## monoclinic ZrO2 (P21/c), defect pair of C on the O site and Ti on the Zr site, charge +4, at a 3-fold site of O, C1 symmetry, local vibrational mode: the 2nd highest of 2, mainly a stretch of O-C
HSE06 at r2SCAN's lattice results
remark: its lab check passed, but had no case like this; the structure may be metastable in r2SCAN
harmonic wavenumber: 1356 cm⁻¹

## cubic BN, C on the B site, M_tot = 0 μ_B at q = +1, M_tot = 1 μ_B at q = 0
DFT (r2SCAN) results
remark: one charge is never the lowest (negative U)
configuration coordinate displacement ΔQ for the +1/0 transition: 1.62 amu^½ Å
maximum ionic displacement between the +1 and 0 charge states: 0.30 angstrom

## (Li, Ta)-codoped w-AlN with Li on 8.33% and Ta on 8.33% of cation sites, stress-free, one Al40Li4Ta4N48 SQS, homogeneous ferroelectric reversal along the path through the layered-hexagonal nonpolar reference
DFT (r2SCAN) results
remark: the same calculation in r2SCAN+rVV10 missed its lab check; real films switch at far lower fields
intrinsic coercive field from the maximum slope of the switching path, forward: 13.9 MV/cm
Ec (intrinsic, max. path slope, backward): 14.9 MV/cm

## Si(100)-(2×1), with one H on each dimer atom, band of the C-C stretch of CH3 bonded to C (mixed with the skeletal bend at C bonded to three C and Hf; 2 modes per cell) at the reacting site after the step Si-H* + Hf(MeCp)2Me(OMe) → Si-Hf(MeCp)2(OMe)* + CH4, 1.2 nm² cell
DFT-PBEsol results
remark: not checked against measurements; the product may have lower forms
infrared band strength per cell for out-of-plane polarisation: 0.1 km/mol

## zircon (ZrSiO4), defect pair of an O vacancy and a H interstitial defect, charge 0, spin 1/2, about Cs symmetry, nucleus: O with 1 Si at 1.63 Å and 2 Zr at 2.09 to 2.27 Å, 5.83 Å from the atom with the most spin
PBEsol on HSE06 geometries results
remark: this charge is never the stable one
isotropic hyperfine parameter a for ¹⁷O: -13.4 MHz
electron–nuclear dipolar coupling constant T for ¹⁷O (A∥ = A_iso + 2T): -0.91 MHz
¹⁷O quadrupolar coupling constant CQ: -2.66 MHz
spin density integrated over the atom's Voronoi cell: 0.010 electrons

## α-quartz SiO2 (P3221), defect pair of As on the Si site and C on the O site, most stable geometry for each charge state
DD-r2SCAN results
remark: the supercell may bias an open shell's anisotropy; not checked against measurements
strain derivative of the formation energy in charge state 0 under tensile biaxial strain in the (001) plane: -168 meV/%
dE_f/dε for uniaxial stress ∥ [100] (ε > 0 in tension, q = 0, min. over orientations): -110 meV/%
strain derivative of the defect formation energy for uniaxial stress along [100] (tensile strain positive), charge state 0, maximum over defect orientations: -6 meV/%

## Zr at an Ru site in a-Ru72B28, site-averaged
RPBE on r2SCAN geometries results
remark: not checked against measurements; a learned potential made the glass; some hops don't start from their lowest state; only 1 site gave a value; sites were chosen for an easy hop of the host's atom
energy gained on bringing a Ru vacancy from far away to a neighbouring site: 0.04 eV
vacancy-mediated migration barrier into an adjacent Ru vacancy: 0.08 eV

## amorphous indium gallium zinc oxide with an atomic ratio of In:Ga:Zn = 1:4:1, O atom (bonded to 3 Ga; 3.96 Å from the defect) at interstitial H (charge +1; as a hydroxyl; nearest metals Zn at 2.5 Å, Ga at 2.6 Å, In at 2.6 Å, Ga at 2.8 Å and Ga at 2.8 Å)
DFT (r2SCAN) results
remark: such values missed their lab check; a learned potential made the glass; includes a lasting rearrangement of the glass
C_Q(¹⁷O): 5.09 MHz
electric-field-gradient (EFG) asymmetry η: 0.83